Simulation summary

Crystal & Space group & System & Method & Result & observed \\
\hline
tetragonal Co$_8$Sn & I4/mmm & - & GGA-PBEsol & magnetic moment 1.25 μB per atom & - \\
chalcopyrite GeP$_2$Zn & I-42d & shear strain of +3.38% between the [100] and [001] directions & r2SCAN+D3(BJ) & lowest optical phonon at the zone centre (negative if imaginary) 100.2 cm⁻¹; mean electronic relative permittivity 10.53; long-wavelength refractive index (mean over directions) 3.244 & unstrained GeP2Zn (I-42d): refractive index 3.14 (at 2300 nm); unstrained GeP2Zn (chalcopyrite, I-42d): electronic permittivity 10.07 \\